{"formula": "tetragonal ZrPd₁₄In", "sg": "No. 123", "case": "neutral antisite In on the Pd sublattice (site 3 of 5), 32-atom cell", "xc": "DFT-PBEsol", "DOS within ~0.4 eV of EF [states/eV per atom]": 0.942}
{"formula": "ZrGeO4", "sg": "I41/a", "case": "Se substituting for Ge, 1 in 4", "xc": "DFT-r2SCAN", "c lattice constant [Å]": 10.57, "average bond length at the dopant site (4 nearest neighbors) [Å]": 1.869, "volume change per atom [%]": 2.101}